{"formula": "Gd6IrCl11", "sg": "C2/m, monoclinic", "xc": "r2SCAN+rVV10", "average Bader charge of Gd [e]": 1.81, "average Bader charge of Ir [e]": -2.48, "average Bader charge of Cl [e]": -0.76}
{"formula": "BaZnBiAs", "sg": "I4/mmm, tetragonal", "xc": "r2SCAN+rVV10", "average Bader charge of Ba [e]": 1.28, "average Bader charge of Zn [e]": 0.45, "average Bader charge of Bi [e]": -0.53, "average Bader charge of As [e]": -1.20}
{"formula": "Pd5CuZn2", "sg": "Pbam, orthorhombic", "xc": "r²SCAN", "average Bader charge of Pd [e]": -0.26, "average Bader charge of Cu [e]": 0.23, "average Bader charge of Zn [e]": 0.54}
{"formula": "Y8C3OSe4", "sg": "R-3m, rhombohedral", "xc": "r²SCAN", "average Bader charge of Y [e]": 1.81, "average Bader charge of C [e]": -2.35, "average Bader charge of O [e]": -1.56, "average Bader charge of Se [e]": -1.46}
{"formula": "C12H14O4Zn", "sg": "Cc", "xc": "r2SCAN+rVV10", "average Bader charge of Zn [e]": 1.41, "average Bader charge of H [e]": 0.01, "average Bader charge of C [e]": 0.30, "average Bader charge of O [e]": -1.27}
{"formula": "SmRuGe", "sg": "Pnma, orthorhombic", "xc": "r²SCAN", "average Bader charge of Sm [e]": 1.42, "average Bader charge of Ru [e]": -0.92, "average Bader charge of Ge [e]": -0.50}
{"formula": "Hf3CuC", "sg": "Cmcm, orthorhombic", "xc": "r²SCAN", "average Bader charge of Hf [e]": 1.38, "average Bader charge of Cu [e]": -1.81, "average Bader charge of C [e]": -2.32}
{"formula": "Ca2MgPd4Ge3", "sg": "P-4m2, tetragonal", "xc": "r²SCAN", "average Bader charge of Ca [e]": 1.44, "average Bader charge of Mg [e]": 1.53, "average Bader charge of Pd [e]": -0.96, "average Bader charge of Ge [e]": -0.19}
{"formula": "U3ZrC4", "sg": "P2/c", "xc": "r²SCAN", "average Bader charge of U [e]": 1.85, "average Bader charge of Zr [e]": 1.94, "average Bader charge of C [e]": -1.87}
{"formula": "Y2IrPdIn4", "sg": "Amm2, orthorhombic", "xc": "r²SCAN", "average Bader charge of Y [e]": 1.69, "average Bader charge of Ir [e]": -1.75, "average Bader charge of Pd [e]": -1.30, "average Bader charge of In [e]": -0.08}
{"formula": "CuF2", "sg": "C2/m, monoclinic", "xc": "r2SCAN+U", "average Bader charge of Cu [e]": 1.45, "average Bader charge of F [e]": -0.72}
{"formula": "CeIn3", "sg": "Pm-3m, cubic", "xc": "r²SCAN", "average Bader charge of Ce [e]": 1.20, "average Bader charge of In [e]": -0.40}